When MgTiO3 [C2/m] is calculated with rigid-ion Morse (force field) (remark: doubtful: it relaxed to a cell whose proportions differ from the given one's by over 8%), the min. optical phonon freq. at Γ (imag. as negative) is 122.3 1/cm.